Q: What does r2SCAN on r2SCAN+rVV10 geometries give for a surface O atom (bonded to Al, and to N of the adsorbate; 0.6 Å below the adsorbate-free surface's top heavy atom) beside reacted NH (turned into NH2 (with H from the slab, on O)) on a-Al2O3 (7.2 OH/nm²) (0.90 nm⁻² coverage) (remark: one small patch, and a learned potential made the glass; the surface is metastable, as it has a lower form; other products may be lower)?
A: The O Bader charge (ground state) is -0.96 e and the QTAIM charge of O in the presence of the core hole, including the hole's charge is -0.51 e.

Q: What does r²SCAN give for the As-N pair (As_Si–N_O) in alpha-quartz SiO2 (space group P3_221, no. 154) (defect charge of 0)?
A: The Bader charge of one O atom 3.9 Å from the defect center is -1.61 e.

Task: estimate the r2SCAN on r2SCAN+rVV10 geometries result for a surface O atom (bonded to 3 Hf, and to Si of the adsorbate; 1.1 Å below the adsorbate-free surface's top heavy atom) beside intact adsorbed SiH3(NiPr2) on OH-terminated m-HfO2(-111) (terminal OH: 2.3 nm⁻², bridging OH: 2.3 nm⁻²) (0.76 nm⁻² coverage).
Answer: O Bader charge (ground state) -1.51 e and QTAIM charge of O in the presence of the core hole, including the hole's charge -0.92 e

Q: What does r²SCAN give for the F-H pair (F_i–H_i) in InGaZnO4 (indium gallium zinc oxide) (space group P2/m, no. 10) (0 charge state, Ga and Zn arranged in ordered rows)?
A: The Bader charge of one O atom 1.4 Å from the defect center is -1.29 e, the Bader charge of one Zn atom 1.9 Å from the defect center is 1.34 e, the Bader charge of one Ga atom 1.9 Å from the defect center is 1.99 e, the Bader charge of one O atom 2.2 Å from the defect center is -1.28 e, the Bader charge of one O atom 2.5 Å from the defect center is -1.30 e and the Bader charge of one O atom 2.9 Å from the defect center is -1.30 e.

Q: What does r²SCAN give for B on Si's site next to interstitial H in Si2N2O (space group Cmc21) (charge 0)?
A: The Bader charge of one O atom 1.3 Å from the defect center is -1.46 e, the Bader charge of one N atom 1.6 Å from the defect center is -2.27 e, the Bader charge of one N atom 2.1 Å from the defect center is -2.27 e, the Bader charge of one N atom 2.3 Å from the defect center is -2.27 e, the Bader charge of one Si atom 2.7 Å from the defect center is 3.12 e and the Bader charge of one Si atom 2.8 Å from the defect center is 3.12 e.

Q: What does r2SCAN on r2SCAN+rVV10 geometries give for a surface O atom (bonded to H and Zr, and to Ru of the adsorbate; 0.4 Å above the adsorbate-free surface's top heavy atom) beside intact adsorbed RuO4 on ZrO2(-111) (monoclinic, hydroxylated, bridging OH at 4.5 nm⁻²) (0.75 nm⁻² coverage) (remark: a bond of the surface opens)?
A: The O Bader charge (ground state) is -1.24 e and the QTAIM charge of O in the presence of the core hole, including the hole's charge is -0.84 e.